Compound & Case & Functional & Remark & Energy change on ligand uptake [eV] \\
\hline
a-Al$_2$O$_3$ with 7.2 F/nm² & reaction Al(CH3)* + F* + Al(CH3)3(g) → Al(CH3)2* + AlF(CH3)2(g) at a top Al atom (originally bonded to 2 O and 2 F), cell area 1.11 nm² & rev-vdW-DF2//r²SCAN+rVV10 & not checked against measurements; a state may be metastable; one patch of a glass that a learned potential made; the surface is metastable, as it has a lower form & 0.18 \\
α-AlF$_3$(01$\bar{1}$2) carrying one AlF$_3$ adspecies & reaction Al* + F* + SiI4(g) → AlI* + SiFI3(g) at the added Al atom (originally bonded to 5 F), cell area 1.92 nm² & HSE06-D3(BJ)//r²SCAN+rVV10 & not checked against measurements & -0.04 \\
chlorinated monoclinic HfO2(-111), with 9.2 Cl per nm² & reaction Hf(NMe2)* + Cl* + HNMe2(g) → Hf(NMe2)2* + HCl(g) at a top Hf atom (originally bonded to 4 O and 3 Cl), 1.31 nm² cell & HSE06-D3(BJ)//r²SCAN+rVV10 & not checked against measurements; includes the strain of a crowded layer; may include a rearrangement of the surface & 0.90 \\
fluorinated monoclinic HfO2(-111), with 18.3 F per nm² & reaction Hf(OCH3)* + F* + CH3OH(g) → Hf(OCH3)2* + HF(g) at a top Hf atom (originally bonded to already come out onto the surface, 6.3 Å from its site, and has 6 F), in a rebuilt form of the surface, 1.31 nm² cell & ωB97M-V//r²SCAN+rVV10 & not checked against measurements; includes a rearrangement of the surface; the surface has many rebuilt forms, and lower ones may exist; the surface is metastable, as it has a lower form & 0.14 \\
HfF4(100) & reaction HfBr* + F* + HBr(g) → HfBr2* + HF(g) at a top Hf atom (originally bonded to 6 F), 1.52 nm² cell & HSE06-D3(BJ)//r²SCAN+rVV10 & not checked against measurements; a state may be metastable & 0.26 \\
amorphous HfF$_4$ model & reaction HfBr2* + F* + SiBr4(g) → HfBr3* + SiFBr3(g) at a top Hf atom (originally bonded to 6 F), cell area 1.39 nm² & rev-vdW-DF2//r²SCAN+rVV10 & not checked against measurements; a state may be metastable; one site of one small amorphous model & -0.03 \\
clean wurtzite ZnO(10$\bar{1}$0) surface & reaction ZnCl2* + NMe3(g) → ZnCl2(NMe3)* at a top Zn atom (originally bonded to 3 O), cell area 1.34 nm² & r²SCAN+rVV10 & not checked against measurements; a state may be metastable & -1.25 \\
($\bar{1}$11)-oriented β-ZrF$_4$ surface & reaction Zr(acac)* + F* + Hacac(g) → Zr(acac)2* + HF(g) at a top Zr atom (originally bonded to 6 F), cell area 1.80 nm² & rev-vdW-DF2//r²SCAN+rVV10 & not checked against measurements & 0.01 \\
(01$\bar{1}$2) facet of InF$_3$ & reaction InBr2* + F* + HBr(g) → InBr3* + HF(g) at a top In atom (originally bonded to 6 F), cell area 1.17 nm² & RPBE//r²SCAN+rVV10 & not checked against measurements; a state may be metastable & 0.18 \\
(110) facet of ZnF$_2$ & reaction Zn(NH3)* + NH3(g) → Zn(NH3)2* at a top Zn atom (originally bonded to 5 F), cell area 1.65 nm² & HSE06-D3(BJ)//r²SCAN+rVV10 & not checked against measurements; a state may be metastable & -0.29 \\
NiCl2(10-14) with one added NiCl2 unit & reaction Ni* + TMEDA(g) → Ni(TMEDA)* (TMEDA = tetramethylethylenediamine) at the added Ni atom (originally bonded to 4 Cl), 1.44 nm² cell & HSE06-D3(BJ)//r²SCAN+rVV10 & not checked against measurements & -2.35 \\